Formula	Space group	Functional	Remark	Result
Sr2CdBi2	Cmc21	HSE06 with spin-orbit coupling	-	theoretical band gap 0.0 eV
rock salt YBi (100) surface	-	PBEsol	-	work function 4.0 eV
tetragonal CaZr2Rh3 (001) surface	P4/mmm, No. 123	r2SCAN	on (001), with the saddle 0.38 eV below the gas	barrier to splitting gaseous H2O in r2SCAN 0.00 eV
PdCuZn3	I4mm	r2SCAN	-	net moment 0.0 μB/atom